DFT results

homoatomic Ir adatoms on the iridium (211) surface (1.09 nm² cell) was studied in optB88-vdW//rev-vdW-DF2 (remark: not checked against measurements), where its mean formation energy per adsorbate at 0.9 per nm², against Ir(s) equals 0.49 eV, its mean formation energy per adsorbate at 5.5 per nm², against Ir(s) equals 0.03 eV, its mean formation energy per adsorbate at 11.0 per nm², against Ir(s) equals 0.04 eV, its mean formation energy per adsorbate at 16.4 per nm², against Ir(s) equals 0.03 eV and its mean formation energy per adsorbate at 18.3 per nm², against Ir(s) equals 0.26 eV.
B on Al's site next to a vacancy of Al in wurtzite AlN (P63mc) (charge -2, spin 1/2, about C1 symmetry, nucleus: N with 1 B at 1.59 Å and 2 Al at 1.94 to 1.95 Å, with the most spin) was studied in r2SCAN on HSE06 geometries, where its ¹⁴N NQCC equals 4.39 MHz and its spin density integrated over the atom's Voronoi cell equals 0.794 electrons.
Within r2SCAN+rVV10, a full inhibitor layer of octylphosphonic acid (bound by OctPO3H2 + OH* → PC8H18O3* + H2O) on amorphous SiO2 with 4.1 OH/nm² (1.45 nm² cell, 4.1 molecules per nm²) (remark: one patch of a glass that a learned potential made; the slab has a lower form) is found to have a slab HOMO energy vs. vacuum of -6.57 eV and a lowest unoccupied level of the slab relative to vacuum of -1.07 eV.
The B_Ge-V_Si complex in zinc-blende SiGe (an ordered alloy, charge 0, spin 1/2, about Cs symmetry, nucleus: Si with 4 Ge at 2.40 to 2.41 Å, 6.08 Å from the atom with the most spin, mean of 2 alike) was studied in HSE (remark: the isotropic part lacks core polarization), where its eigenvalue of A(²⁹Si) closest to zero equals -9.79 MHz, its intermediate-magnitude principal value of the ²⁹Si hyperfine tensor equals -10.2 MHz and its largest-magnitude principal value of the ²⁹Si hyperfine tensor equals -17.5 MHz.
A Ga atom (bonded to 5 O; to 4 O without the defect; 3.77 Å from the defect) at an O vacancy holding one H (charge +1; as H on metal; the missing O was bonded to 3 Ga; nearest metals Ga at 1.7 Å, Ga at 1.9 Å, Ga at 2.1 Å, Ga at 3.3 Å and Ga at 3.4 Å) in Ga2O3 in the amorphous state was studied in r²SCAN (remark: not checked against measurements; a learned potential made the glass; without the cell's charged background, about 0.2 eV higher per unit of positive charge; with the core hole its sign may differ), where its Ga 1s XPS binding energy shift (initial-state approximation) referenced to the mean of all Ga sites in the defect-free film equals 0.12 eV and its ΔE_B(Ga 1s, initial state) with respect to the same site in the defect-free cell equals -0.17 eV.
Within rev-vdW-DF2, Hf(MeCp)(NH2) adsorbed on Hf/N-terminated HfN(100) (remark: the program warned about an electronic state) is found to have a minimum bond length from adsorbed-species hafnium to surface nitrogen of 2.11 angstrom, a shortest Hf-Hf bond length at the adsorbate/surface interface of 3.14 angstrom, a minimum bond length from adsorbed-species carbon to surface hafnium of 2.78 angstrom, a minimum bond length from adsorbed-species nitrogen to surface hafnium of 2.30 angstrom, a largest Hf-C bond length inside the adsorbate of 2.55 angstrom and a largest C-C bond length inside the adsorbate of 1.50 angstrom.
Within r2SCAN+rVV10//rev-vdW-DF2, CNH2_ads → CNH_ads + H_ads on silicon-terminated tetragonal WSi2(112) (remark: the same calculation in rev-vdW-DF2 missed its lab check; the surface itself rearranges) is found to have a barrier height from the adsorbed reactant to the transition state of 1.12 eV.
polar orthorhombic (Pca21) Hf0.5Zr0.5O2 with Ce on 6.25% of the cation sites ((001) film at -2% biaxial strain, one quasi-random Hf15Zr15Ce2O64 cell, uniform polarization reversal with the polar and spacer layers swapping roles) was studied in DFT-LDA (remark: not checked against measurements), where its energy barrier for polarization reversal equals 40.0 meV per formula unit, its relative energy of the reversed state (initial state = 0, dopants not redistributed) equals -0.5 meV per formula unit and its ½ΔP on switching, c-axis component equals 58.4 μC/cm².
Within B2GP-PLYP-D3(BJ)//ωB97X-D3(BJ), Br atom elimination from MgBr(OH) upon gas-phase electron capture to leave the Mg(OH)⁻ anion (remark: not checked against measurements) is found to have a thermochemical threshold at 0 K of 3.08 eV.
Within HSE, a vacancy of C next to a vacancy of C in 4H-SiC (P63mc) (on the quasi-cubic site of C and the quasi-cubic site of C, net spin 1 μB at charge -1 and 0 μB at charge -2) (remark: such values missed their lab check) is found to have a photoluminescence linewidth at 0 K for recombination of a valence-band hole with the defect in charge state -2 of 0.35 eV.
Within PBE0-D3(BJ)//ωB97X-D3(BJ), an intermediate minimum on the potential energy surface for the gas-phase ligand exchange ScBr3 + BH3 → ScHBr2 + BH2Br (singlet, with both the old and the new bonds) (remark: not checked against measurements) is found to have a ΔH(298 K) relative to separated reactants of -130.2 kJ mol⁻¹.
Within PBE0-D3(BJ)//ωB97X-D3(BJ), the gas-phase dissociative electron attachment e⁻ + PtMe3(OH) → PtMe3 + OH⁻ (remark: not checked against measurements) is found to have a thermochemical threshold at 0 K of 1.41 eV.
Within transition-state theory on r2SCAN+rVV10, a single copper adatom on copper (111) with zinc on a quarter of the top-layer lattice sites (remark: not checked against measurements; the added element's arrangement is assumed) is found to have a surface-diffusion hop rate per path, lowest-barrier direction, 25 °C of 6.5e+08 s⁻¹, a surface-diffusion hop rate per path, lowest-barrier direction, 100 °C of 3.2e+09 s⁻¹, a surface-diffusion hop rate per path, lowest-barrier direction, 250 °C of 2e+10 s⁻¹ and a surface-diffusion hop rate per path, lowest-barrier direction, 400 °C of 5.6e+10 s⁻¹.
The reaction [CHO2]* + Mo(CO)6 → [CHO2]Mo(CO)5* + CO at a full inhibitor layer of HCOOH (bound by HCOOH + OH* → CHO2* + H2O; 4.5 per nm²) on amorphous Al2O3 with 7.2 OH per nm² (1.11 nm² cell) was studied in ωB97M-V//r2SCAN+rVV10 (remark: not checked against measurements; one patch of a glass that a learned potential made; the slab has a lower form), where its E_TS relative to the separated reactants equals 0.72 eV, its barrier height measured from the adsorbed state equals 1.37 eV, its E(adsorbed products) − E(separated reactants) equals 0.03 eV and its reaction energy including product desorption, relative to the separated reactants equals 0.13 eV.
RhCl(CO)2 + (CH3)2NNH2 → Rh(CH3N(CH3)NH)(CO)2 + HCl (protonolysis, gas phase) was studied in transition-state theory with Eckart tunneling on ωB97M-V//ωB97X-D3(BJ) (remark: this method missed its lab check on rates; overstated, as the saddle lies below the reactants; the pair may be trapped as a complex), where its high-pressure-limit log₁₀(reaction efficiency per collision) at 100 °C equals -1.0, its high-pressure-limit log₁₀(reaction efficiency per collision) at 200 °C equals -2.1, its high-pressure-limit log₁₀(reaction efficiency per collision) at 300 °C equals -3.0 and its high-pressure-limit log₁₀(reaction efficiency per collision) at 400 °C equals -3.6.
A surface N atom (bonded to 2 H and Si, and to Ga of the adsorbate; donating an H bond to N; level with the adsorbate-free surface's top heavy atom) beside intact adsorbed GaEt3 on (0001) face of beta-Si3N4 bearing 6.0 NH2 and 6.0 NH species per square nanometre (coverage 0.67 per nm²) was studied in HSE06 ΔSCF on r2SCAN+rVV10 geometries (remark: its lab check passed, but had no case like this), where its binding energy E_b of the nitrogen 1s level with respect to the vacuum level of the surface without adsorbates (calibrated to one measured line) equals 402.52 eV and its N 1s core-level shift with respect to the substrate line equals 2.08 eV.
A C atom (bonded to 2 H, C and S) of intact adsorbed BuSH on O(2×2)/Ru(0001) surface with hcp-site O at 1/4 ML coverage (coverage 0.99 per nm²) was studied in r2SCAN ΔSCF on r2SCAN+rVV10 geometries (remark: its lab check passed, but had no case like this), where its C 1s binding energy (referenced to the Fermi level, calibrated to one measured line) equals 284.89 eV.
An O atom (of a hydroxyl; neighbours Ga at 2.02 Å (which has 6 O), In at 2.23 Å (5 O), In at 2.48 Å (5 O); H at 0.981 Å; 0.98 Å from the defect) at interstitial H (charge +1; as a hydroxyl; nearest metals In at 2.3 Å, Ga at 2.4 Å, In at 2.5 Å, Ga at 2.6 Å and Ga at 2.9 Å) in InGaZnO4 in the amorphous state was studied in r²SCAN (remark: not checked against measurements; a learned potential made the glass; without the cell's charged background, about 0.2 eV higher per unit of positive charge; with the core hole its sign may differ), where its O 1s XPS binding energy shift (initial-state approximation) referenced to the mean of all O sites in the defect-free film equals 0.73 eV and its ΔE_B(O 1s, initial state) with respect to the same site in the defect-free cell equals 1.38 eV.
atomic Cl adsorbed on bare CoSi2(111), ending in a Si-Co-Si trilayer (coverage 0.91 per nm²) was studied in RPBE (remark: not checked against measurements), where its adsorption energy E_ads (negative = exothermic) equals -2.87 eV and its E(adsorbate/surface) − E(surface) − ½E(Cl2) equals -1.57 eV.
the aqueous cleavage of the Si-O bond of Si(OSiH3)F2-OSiH3 (a cluster model of SiO2) by water (helped by ethylenediamine) (3 further explicit waters, etchant at 1 mol/L, associative path) was studied in ωB97M-V/SMD//B3LYP-D4 (remark: this method missed its lab check), where its ΔE(IM3, adduct) relative to separated reactants equals -91.8 kJ mol⁻¹, its electronic energy of the fourth transition structure (breaking of the Si–O bond) measured from the reactants at infinite separation equals -60.9 kJ mol⁻¹ and its E_elec(PC) rel. to isolated reactants equals -92.5 kJ mol⁻¹.
Within r2SCAN+rVV10//rev-vdW-DF2, the elementary step SiCl3I* + * → SiCl2I* + Cl* on Mo3Si(110) with Si termination (remark: the same calculation in rev-vdW-DF2 missed its lab check; an adsorbed state has a lower form, perhaps behind a barrier; DFT didn't follow the whole path) is found to have a barrier height from the adsorbed reactant to the transition state of 0.18 eV.
Al in place of one Rh atom 0.2 Å below the Al/Rh-terminated RhAl(110) surface was studied in RPBE on rescaled rev-vdW-DF2 geometries (remark: the same calculation in rev-vdW-DF2 missed its lab check on pure metals), where its Al_Rh defect formation energy with chemical potentials from solid Al and solid Rh equals 1.10 eV.
Within ωB97M-V/SMD//B3LYP-D4, the aqueous oxidation of the Si-H bond of Si(OSiH3)3-H (a cluster model of silicon's native oxide) by H2O2 with HCl (3 further explicit waters, etchant at 1 mol/L, its parts already together, multistep oxidation) (remark: this method missed its lab check) is found to have a gas-phase electronic term ΔE‡_gas of the Gibbs energy of activation at 25 °C of 73.1 kJ mol⁻¹, a solvation contribution to the Gibbs free energy of activation (implicit solvent, 25 °C) of -7.6 kJ mol⁻¹, a zero-point component ΔE_ZPE of the Gibbs activation energy at 25 °C of 0.4 kJ mol⁻¹, a thermal enthalpy contribution to the Gibbs free energy of activation at 25 °C of -3.0 kJ mol⁻¹ and an entropic component of the activation free energy (−TΔS, 25 °C) of 63.8 kJ mol⁻¹.
the conversion of adsorbed Ti(NH)Br2 to adsorbed Ti(HBr)NBr on the N/Ti-terminated TiN(100) surface was studied in rev-vdW-DF2 (remark: this method puts whole depositions too far uphill), where its reaction energy for separately adsorbed reactants and products equals 2.79 eV.